PW6B95-D3(BJ)//ωB97X-D3(BJ) predicts that gas-phase protolytic ligand exchange between WF6 and (CH3)3CNH2 forming W((CH3)3CNH)F5 and HF (remark: the same calculation in ωB97M-V missed its lab check on transition metals' reaction enthalpies) has a heat of reaction ΔH at 298 K of 25.1 kJ mol⁻¹.
CCSD(T)//PBE0-D3(BJ) gives the gas-phase reaction Nb(NMe2)5 → NbH(NMe2)4 + MeN=CH2 (remark: not checked against measurements) a heat of reaction at 298 K (ΔH, negative if exothermic) of 158.1 kJ mol⁻¹.
PBE0-D3(BJ) gives the gas-phase reaction TiHI3 → TiI2 + HI (remark: not checked against measurements) a heat of reaction at 298 K (ΔH, negative if exothermic) of 185.8 kJ mol⁻¹ and a ΔS of reaction at T = 298 K and p = 1 bar of 152 J/(mol K).
ωB97M-V//PBE0-D3(BJ) gives the gas-phase reaction Sr(NEtMe)2 → SrH(NEtMe) + MeN=CHMe (remark: not checked against measurements) a heat of reaction at 298 K (ΔH, negative if exothermic) of 145.2 kJ mol⁻¹, a reaction free energy at 298 K and 1 bar of 90 kJ mol⁻¹, a reaction free energy at 500 K and 1 bar of 49 kJ mol⁻¹ and a reaction free energy at 700 K and 1 bar of 8 kJ mol⁻¹.
ωB97M-V//PBE0-D3(BJ) predicts that the gas-phase reaction TaH3Cp2 → TaH3Cp + Cp (remark: not checked against measurements) has a ΔH_rxn at 298 K of 458.3 kJ mol⁻¹.
ωB97M(2)//PBE0-D3(BJ) predicts that the gas-phase reaction Mg(OtBu)2 → Mg(OH)(OtBu) + Me2C=CH2 (remark: not checked against measurements) has a heat of reaction at 298 K (ΔH, negative if exothermic) of 61.7 kJ mol⁻¹.
ωB97M-V//PBE0-D3(BJ) predicts that the gas-phase reaction BH2N(C(CH3)(NCH(CH3)2))(CH(CH3)2) → CH3CH(CH3)NC(CH3)NC(CH3)CH3 + BH3 (remark: not checked against measurements) has a ΔH_rxn at 298 K of 235.0 kJ mol⁻¹.
PBE0-D3(BJ) gives the gas-phase reaction BH3 → BH2 + H (remark: not checked against measurements) a ΔH_rxn at 298 K of 423.9 kJ mol⁻¹ and a molar reaction entropy at 298 K, 1 bar of 120 J/(mol K).
r²SCAN-D4//ωB97X-D3(BJ) predicts that the gas-phase reaction HN(CH3)2 + cyclo[CH2SiH2CH2SiH2] → CH3N(CH3)SiH2CH2SiH2CH3 (second reactant: a molecular model of a carbosilane ring of two Si; surface modeled: a low-k organosilicate) (remark: not checked against measurements) has a heat of reaction ΔH at 298 K of -134.9 kJ mol⁻¹.
CCSD(T)//PBE0-D3(BJ) gives the gas-phase reaction Ti(tBu)(OMe)3 → TiH(OMe)3 + Me2C=CH2 (remark: not checked against measurements) a heat of reaction at 298 K (ΔH, negative if exothermic) of 112.3 kJ mol⁻¹.
RPBE//PBE0-D3(BJ) gives the gas-phase reaction Mo(N(CH3)2)4 → Mo(N(CH3)2)3(CH3N) + CH3 (remark: not checked against measurements) a ΔH_rxn at 298 K of 119.5 kJ mol⁻¹.
CCSD(T)//ωB97X-D3(BJ) predicts that the exchange reaction MoO2Br2(g) + SiH2I2(g) → MoO2BrI(g) + SiH2BrI(g) (remark: not checked against measurements) has a heat of reaction ΔH at 298 K of -8.1 kJ mol⁻¹.
ωB97M(2)//PBE0-D3(BJ) gives the gas-phase reaction VO(NMe2)3 → V(O)H(NMe2)2 + MeN=CH2 (remark: not checked against measurements) a heat of reaction at 298 K (ΔH, negative if exothermic) of 174.2 kJ mol⁻¹.
PBE0-D3(BJ) gives the gas-phase reaction BCl3 + H2S → BCl2(SH) + HCl (remark: not checked against measurements) a heat of reaction at 298 K (ΔH, negative if exothermic) of 4.0 kJ mol⁻¹ and a ΔS of reaction at T = 298 K and p = 1 bar of 2 J/(mol K).
PBE0-D3(BJ)//ωB97X-D3(BJ) gives the gas-phase silylation reaction MoO2Br2 + SiHCl3 → MoO2(SiCl3)Br + HBr (remark: not checked against measurements; a species has a lower, rearranged form) a heat of reaction ΔH at 298 K of 114.8 kJ mol⁻¹.
r²SCAN-D4//ωB97X-D3(BJ) predicts that the gas-phase silylation reaction AlH(CH3)2 + SiH4 → Al(SiH3)(CH3)2 + H2 (remark: not checked against measurements) has a heat of reaction ΔH at 298 K of 4.0 kJ mol⁻¹.